crystal & case & theory & remark & result \\
\hline
amorphous phase of InGaZnO$_4$ (270 K/ps quench) & O atom (bonded to 1 Ga and 3 Zn at 1.90 to 2.16 Å), defect-free, quenched sample 1 & LAK on r2SCAN geometries & such values missed their lab check; a learned potential made the glass & ¹⁷O QCC (C_Q) -4.32 MHz \\
amorphous SiBCN with 8 at.% H (Si$_{28}$B$_{24}$N$_{54}$C$_8$H$_{10}$ model) & reaction B-C + H2O → B-OH + H-C of one molecule with one B-C bond, at one 1.6 Å bond picked as typical, with the attacked B bonded to 2 N and 1 C, and the leaving C to 4 B at angles of 108°, 118° and 119° to the bond & rev-vdW-DF2 on r2SCAN+rVV10 geometries & barely checked against measurements; the glass is a bond-switching model; this glass's gap and easiest reactions may be those of defects; probably about 0.2 eV too low, to judge by coupled cluster on molecules & E$_{TS}$ (vs. free gas + empty glass) 1.26 eV; activation barrier ΔE‡ referenced to the molecule's most stable precursor state at the bond 1.73 eV \\
clean (110) surface of NiAl & F atom (in F5W; bonded to W, and to Al of the surface; F-W 2.12 Å, F-surface Al 1.83 Å) of reacted WF6 (split into F5W (on Al and Ni) and F (on Al)), coverage 1.08 per nm² & r2SCAN ΔSCF on r2SCAN+rVV10 geometries & its lab check passed, but had no case like this; other products may be lower & F 1s core-level binding energy relative to E$_F$ (calibrated against one experimental peak) 684.99 eV \\
La-substituted Ga$_{0.75}$Sc$_{0.25}$N in the zinc blende structure, with a La cation site fraction of 2.08% & stress-free, one quasi-random Ga35Sc12LaN48 cell & r2SCAN+rVV10 & not checked against measurements & cell length a 4.605 Å \\
sublimation 1/2 In2(CH2SiMe3)4(OiPr)2(s) → InC11H29OSi2(g) (CH2SiMe3 has SMILES C[Si](C)(C)[CH2-]) & molecular crystal, space group P-1, 2 formula units per primitive cell & rev-vdW-DF2 & this method missed its lab check on differences between like compounds; this functional's sublimation energies depend on the pseudopotentials & static sublimation energy without vibrational contributions 176.9 kJ/mol; Δ$_{sub}$H at 298 K (approximated by static Δ$_{sub}$E − 2RT) 172.0 kJ/mol \\
cluster of 5 copper atoms on the tungsten (110) surface with half a monolayer of oxygen ordered (2×1) in threefold hollow sites & lowest form found, unreacted with the surface & PBEsol & the same calculation in r2SCAN+rVV10 missed its lab check; a larger cell may hold a lower, longer shape; rests on an intact structure that is metastable against reacting with the surface & energy gain per atom on clustering of isolated adatoms (positive if clustering is favourable) 0.10 eV; formation energy per atom relative to the bulk metal 0.79 eV; average energy per atom needed to remove all atoms of the cluster from the surface to vacuum as free atoms 3.28 eV; energy cost of dividing into two surface-bound clusters with 3 and 2 atoms -0.56 eV \\
aqueous conversion of [Mn(C2H4NO2)(H2O)4]⁺ (octahedral, sextet, ligand bound by 1 amine N and 1 carboxyl O) to [Mn(C2H4NO2)(H2O)5]⁺ (capped trigonal prismatic, sextet, ligand bound by 1 amine N and 1 carboxyl O) & balanced by liquid water; ligand, in any protonation state: glycinate & PBE0-D3(BJ)/SMD//B3LYP-D4 with no outer waters & not checked against measurements & standard Gibbs free energy change at 25 °C 22.6 kJ/mol \\
wurtzite-structure GaN alloyed with Sc at 33.3% cation-site occupancy, Sc atoms filling entire columns along c & stress-free, Ga32Sc16N48 cell & r2SCAN & - & cell length a 3.304 Å; c 5.208 Å \\